Crystal; Symmetry; Theory; Remark; E_f [eV atom⁻¹]; experimental value
Ta2ZrHfS8; P422; DFT (PBE); doubtful: it includes the strain energy of another functional's geometry; -1.01; -
Pb2ZrTiO6 (PZT 50/50); P4mm; MACE-MPA-0 (machine-learned potential); -; -2.51; -
TlO4Cl; F-43m; DFT (PBEsol); doubtful: it includes the strain energy of another functional's geometry; -0.32; TlO4Cl (orthorhombic, Pnma): formation enthalpy = -138 kJ/mol (298 K)
SrHgF3; R3c; DFT (r2SCAN); -; -2.76; -
Pb3GeO4; Cm; DFT (PBE); doubtful: it includes the strain energy of another functional's geometry; -1.03; -
B2 GaCo; Pm-3m; DFT (PBEsol); -; -0.34; formation enthalpy = -71 kJ/mol (B2)
Cd7S5Se2; I-4m2; PBE+D3; -; -0.69; -
AlFe2W; Fm-3m; DFT (r2SCAN); not the ground state; -0.03; -